## tetragonal sodium gallate in I-42d, #122, Li_{Na}, substitution level 1/8
DFT (PBEsol) results
median energy of optical transitions: 8.925 eV

## cubic NaTiIrSn in F-43m, #216
SCAN+rVV10 results
median energy of optical transitions: 3.065 eV

## monoclinic Na₄La₂TcReN₈ in C2, #5
DFT (r2SCAN) results
median energy of optical transitions: 4.996 eV

## rhombohedral Ca₂MgV₂O₈ in R-3m, #166
hybrid DFT (HSE06) results
median energy of optical transitions: 9.212 eV

## ZrTeSe4 in P2/m, Hf substituting for Zr, 1 in 4
rev-vdW-DF2 results
median energy of optical transitions: 2.311 eV

## monoclinic CaH₄O₂Cl₂ in C2/m, #12
DFT (PBEsol) results
median energy of optical transitions: 10.04 eV

## orthorhombic K₂Li₂TiSe₄ in C222, #21
DFT (r2SCAN) results
median energy of optical transitions: 5.559 eV

## orthorhombic CsHg₂TlTe₄ in I222, #23
CAM-B3LYP results
median energy of optical transitions: 7.049 eV

## tetragonal Sc₂VAsO₈ in I-4m2, #119
DFT (r2SCAN) results
median energy of optical transitions: 7.419 eV

## C in Fd-3m
mBJ results
median energy of optical transitions: 12.07 eV

## orthorhombic LaBiO₂IBr in Imm2, #44
GW (G₀W₀@r²SCAN) results
median energy of optical transitions: 7.445 eV

## orthorhombic BaYAgTe₃ in Cmcm, #63
DFT (PBEsol) results
median energy of optical transitions: 3.718 eV

## tetragonal ordered LaBiO₂I₁.₅Br₀.₅ in I4mm, #107
evGW0@r²SCAN results
median energy of optical transitions: 7.503 eV

## tetragonal ordered MgTe₀.₅Se₀.₅ in P4/mmm, #123
HSE06+BSE results
median energy of optical transitions: 4.740 eV

## ferroelectric orthorhombic hafnia
DFT (PBEsol) results
median energy of optical transitions: 9.007 eV

## β-beryllium oxide
MVS results
median energy of optical transitions: 15.59 eV

## monoclinic ordered PbSe₀.₃₇₅Te₀.₁₂₅S₀.₅ in Pm, #6
DFT (r2SCAN) results
median energy of optical transitions: 2.963 eV
alloy formation enthalpy from the P2/m parent compounds Pb₈Se₃Te₅ and Pb₈Se₃S₅: 14.99 meV/atom

## orthorhombic Si₂As₂O in Cmc2₁, #36
TM results
median energy of optical transitions: 4.419 eV

## Ti2Pt2InSb in I-42d
DFT (r2SCAN) results
median energy of optical transitions: 2.632 eV

## cubic calcium hydride fluoride in F-43m, #216
HSE06+BSE results
median energy of optical transitions: 7.317 eV

## orthorhombic ordered ZnSn₀.₅Ge₀.₅N₂ in Pmn2₁, #31
hybrid DFT (HSE06) results
median energy of optical transitions: 8.255 eV

## tetragonal cadmium selenide in P4₂/mnm, #136
revTPSS results
median energy of optical transitions: 4.704 eV

## monoclinic Hg₂Be₃Se₃Te₂ in Cm, #8
hybrid DFT (HSE06) results
median energy of optical transitions: 5.360 eV

## triclinic ordered Mg₀.₈Zn₀.₂S₀.₂Te₀.₂Se₀.₆ in P1, #1
hybrid DFT (HSE06) results
median energy of optical transitions: 6.918 eV
alloy formation enthalpy from the P1 parent compounds Mg₄ZnSSe₄ and Mg₄ZnSTe₄: 14.95 meV/atom

## CsTlCu2Ti2Se6 in Pm
DFT (r2SCAN) results
median energy of optical transitions: 2.909 eV
alloy formation enthalpy from the P21/m parent compounds TlCuTiSe₃ and CsCuTiSe₃: 8.037 meV/atom

## monoclinic CsLiGeF₆ in C2, #5
TASK results
median energy of optical transitions: 17.46 eV

## orthorhombic SrCaZnS₃ in Cmcm, #63
DFT (r2SCAN) results
median energy of optical transitions: 6.633 eV

## MgCdHf2Ti2O10 in Cm
DD-RSH-CAM results
median energy of optical transitions: 11.02 eV

## orthorhombic ordered Sr₀.₅Ca₀.₅Ag₂GeS₄ in P222, #16
hybrid DFT (HSE06) results
median energy of optical transitions: 6.840 eV
alloy formation enthalpy from the I222 parent compounds SrAg₂GeS₄ and CaAg₂GeS₄: 3.617 meV/atom

## tetragonal ordered Hf₀.₂₅Zr₀.₅Ti₀.₂₅SiO₄ in P-4m2, #115
HSEsol results
median energy of optical transitions: 10.89 eV

## orthorhombic Bi₂OS₂ in Cmc2₁, #36
evGW0@PBEsol results
median energy of optical transitions: 4.355 eV

## monoclinic Ag₂CdSnTeS₂Se in Cm, #8
M06-2X results
median energy of optical transitions: 8.143 eV